First-principles data

gaseous SeH(NiPr2), name: (diisopropylamido)hydridoselenium by G0W0@ωB97X-D3(BJ)//ωB97X-D3(BJ) => binding energy of occupied level 7, counted from the highest, with levels of like energy grouped 12.7 eV, binding energy of occupied level 8, counted from the highest, with levels of like energy grouped 12.8 eV, binding energy of occupied level 9, counted from the highest, with levels of like energy grouped 13.7 eV, binding energy of occupied level 10, counted from the highest, with levels of like energy grouped 14.1 eV, binding energy of occupied level 11, counted from the highest, with levels of like energy grouped 14.5 eV, binding energy of occupied level 12, counted from the highest, with levels of like energy grouped 15.1 eV
gaseous HfCpBr2, name: dibromo(cyclopentadienyl)hafnium by G0W0@ωB97X-D3(BJ)//ωB97X-D3(BJ) (remark: not checked against measurements) => binding energy of occupied level 7, counted from the highest, with levels of like energy grouped 11.5 eV, binding energy of occupied level 8, counted from the highest, with levels of like energy grouped 11.8 eV, binding energy of occupied level 9, counted from the highest, with levels of like energy grouped 13.9 eV, binding energy of occupied level 10, counted from the highest, with levels of like energy grouped 14.3 eV, binding energy of occupied level 11, counted from the highest, with levels of like energy grouped 14.5 eV, binding energy of occupied level 12, counted from the highest, with levels of like energy grouped 18.3 eV
gaseous SiOCl2, name: dichlorooxosilicon by G0W0@ωB97X-D3(BJ)//ωB97X-D3(BJ) => binding energy of occupied level 7, counted from the highest, with levels of like energy grouped 14.4 eV, binding energy of occupied level 8, counted from the highest, with levels of like energy grouped 15.6 eV, binding energy of occupied level 9, counted from the highest, with levels of like energy grouped 17.9 eV
gaseous RuO2I, name: iododioxoruthenium by G0W0@ωB97X-D3(BJ)//ωB97X-D3(BJ) (remark: not checked against measurements) => binding energy of occupied level 7, counted from the highest, with levels of like energy grouped 12.5 eV, binding energy of occupied level 8, counted from the highest, with levels of like energy grouped 13.2 eV, binding energy of occupied level 9, counted from the highest, with levels of like energy grouped 13.9 eV, binding energy of occupied level 10, counted from the highest, with levels of like energy grouped 14.0 eV, binding energy of occupied level 11, counted from the highest, with levels of like energy grouped 15.1 eV, binding energy of occupied level 12, counted from the highest, with levels of like energy grouped 15.5 eV
gaseous SiH2(SH), name: dihydrido(sulfanyl)silicon by G0W0@ωB97X-D3(BJ)//ωB97X-D3(BJ) (remark: not checked against measurements) => binding energy of occupied level 7, counted from the highest, with levels of like energy grouped 13.0 eV, binding energy of occupied level 8, counted from the highest, with levels of like energy grouped 14.6 eV, binding energy of occupied level 9, counted from the highest, with levels of like energy grouped 17.2 eV, binding energy of occupied level 10, counted from the highest, with levels of like energy grouped 17.7 eV, binding energy of occupied level 11, counted from the highest, with levels of like energy grouped 23.1 eV
gaseous SiF2, name: silicon difluoride by G0W0@ωB97X-D3(BJ)//ωB97X-D3(BJ) (remark: not checked against measurements) => binding energy of occupied level 7, counted from the highest, with levels of like energy grouped 37.6 eV
gaseous HfCpF2, name: (cyclopentadienyl)difluorohafnium by G0W0@ωB97X-D3(BJ)//ωB97X-D3(BJ) (remark: not checked against measurements) => binding energy of occupied level 7, counted from the highest, with levels of like energy grouped 14.1 eV, binding energy of occupied level 8, counted from the highest, with levels of like energy grouped 14.3 eV, binding energy of occupied level 9, counted from the highest, with levels of like energy grouped 14.4 eV, binding energy of occupied level 10, counted from the highest, with levels of like energy grouped 14.4 eV, binding energy of occupied level 11, counted from the highest, with levels of like energy grouped 14.5 eV, binding energy of occupied level 12, counted from the highest, with levels of like energy grouped 14.9 eV
gaseous AlMe(iBu), name: isobutyl(methyl)aluminium by G0W0@ωB97X-D3(BJ)//ωB97X-D3(BJ) (remark: not checked against measurements) => binding energy of occupied level 7, counted from the highest, with levels of like energy grouped 12.2 eV, binding energy of occupied level 8, counted from the highest, with levels of like energy grouped 12.4 eV, binding energy of occupied level 9, counted from the highest, with levels of like energy grouped 12.8 eV, binding energy of occupied level 10, counted from the highest, with levels of like energy grouped 13.0 eV, binding energy of occupied level 11, counted from the highest, with levels of like energy grouped 13.7 eV, binding energy of occupied level 12, counted from the highest, with levels of like energy grouped 14.9 eV
gaseous Si(OMe)2(OiPr), name: isopropoxodimethoxosilicon by G0W0@ωB97X-D3(BJ)//ωB97X-D3(BJ) (remark: not checked against measurements) => binding energy of occupied level 7, counted from the highest, with levels of like energy grouped 12.1 eV, binding energy of occupied level 8, counted from the highest, with levels of like energy grouped 12.5 eV, binding energy of occupied level 9, counted from the highest, with levels of like energy grouped 12.9 eV, binding energy of occupied level 10, counted from the highest, with levels of like energy grouped 13.5 eV, binding energy of occupied level 11, counted from the highest, with levels of like energy grouped 13.8 eV, binding energy of occupied level 12, counted from the highest, with levels of like energy grouped 13.9 eV
gaseous Cu(PH3), name: (phosphine)copper by G0W0@ωB97X-D3(BJ)//ωB97X-D3(BJ) (remark: not checked against measurements) => binding energy of occupied level 7, counted from the highest, with levels of like energy grouped 12.6 eV, binding energy of occupied level 8, counted from the highest, with levels of like energy grouped 14.8 eV, binding energy of occupied level 9, counted from the highest, with levels of like energy grouped 22.0 eV
gaseous CoOI, name: iodooxocobalt by G0W0@ωB97X-D3(BJ)//ωB97X-D3(BJ) (remark: not checked against measurements) => binding energy of occupied level 7, counted from the highest, with levels of like energy grouped 12.3 eV, binding energy of occupied level 8, counted from the highest, with levels of like energy grouped 12.5 eV, binding energy of occupied level 9, counted from the highest, with levels of like energy grouped 13.6 eV, binding energy of occupied level 10, counted from the highest, with levels of like energy grouped 14.2 eV, binding energy of occupied level 11, counted from the highest, with levels of like energy grouped 15.2 eV, binding energy of occupied level 12, counted from the highest, with levels of like energy grouped 15.7 eV
gaseous As(OMe)2, name: dimethoxoarsenic by G0W0@ωB97X-D3(BJ)//ωB97X-D3(BJ) (remark: not checked against measurements) => binding energy of occupied level 7, counted from the highest, with levels of like energy grouped 12.2 eV, binding energy of occupied level 8, counted from the highest, with levels of like energy grouped 13.3 eV, binding energy of occupied level 9, counted from the highest, with levels of like energy grouped 13.7 eV, binding energy of occupied level 10, counted from the highest, with levels of like energy grouped 15.3 eV, binding energy of occupied level 11, counted from the highest, with levels of like energy grouped 15.6 eV, binding energy of occupied level 12, counted from the highest, with levels of like energy grouped 16.2 eV
gaseous HfCl2(NH2), name: amidodichlorohafnium by G0W0@ωB97X-D3(BJ)//ωB97X-D3(BJ) (remark: not checked against measurements) => binding energy of occupied level 7, counted from the highest, with levels of like energy grouped 14.2 eV, binding energy of occupied level 8, counted from the highest, with levels of like energy grouped 16.9 eV, binding energy of occupied level 9, counted from the highest, with levels of like energy grouped 24.5 eV, binding energy of occupied level 10, counted from the highest, with levels of like energy grouped 26.5 eV
gaseous W(NtBu)(NMe2), name: (tert-butylimido)(dimethylamido)tungsten by G0W0@ωB97X-D3(BJ)//ωB97X-D3(BJ) (remark: not checked against measurements; a ground state's spin is unsure) => binding energy of occupied level 7, counted from the highest, with levels of like energy grouped 9.1 eV, binding energy of occupied level 8, counted from the highest, with levels of like energy grouped 9.5 eV, binding energy of occupied level 9, counted from the highest, with levels of like energy grouped 9.8 eV, binding energy of occupied level 10, counted from the highest, with levels of like energy grouped 11.4 eV, binding energy of occupied level 11, counted from the highest, with levels of like energy grouped 11.9 eV, binding energy of occupied level 12, counted from the highest, with levels of like energy grouped 11.9 eV
gaseous Al(NMe3), name: (trimethylamine)aluminium by G0W0@ωB97X-D3(BJ)//ωB97X-D3(BJ) (remark: not checked against measurements) => binding energy of occupied level 7, counted from the highest, with levels of like energy grouped 14.1 eV, binding energy of occupied level 8, counted from the highest, with levels of like energy grouped 15.0 eV, binding energy of occupied level 9, counted from the highest, with levels of like energy grouped 16.9 eV, binding energy of occupied level 10, counted from the highest, with levels of like energy grouped 17.4 eV, binding energy of occupied level 11, counted from the highest, with levels of like energy grouped 20.7 eV, binding energy of occupied level 12, counted from the highest, with levels of like energy grouped 23.8 eV
gaseous Co(CO)2(NO)(NCMe), name: (acetonitrile)dicarbonyl(nitrosyl)cobalt by G0W0@ωB97X-D3(BJ)//ωB97X-D3(BJ) (remark: not checked against measurements; spin-contaminated) => binding energy of occupied level 7, counted from the highest, with levels of like energy grouped 13.6 eV, binding energy of occupied level 8, counted from the highest, with levels of like energy grouped 13.9 eV, binding energy of occupied level 9, counted from the highest, with levels of like energy grouped 14.3 eV, binding energy of occupied level 10, counted from the highest, with levels of like energy grouped 14.4 eV, binding energy of occupied level 11, counted from the highest, with levels of like energy grouped 14.8 eV, binding energy of occupied level 12, counted from the highest, with levels of like energy grouped 14.9 eV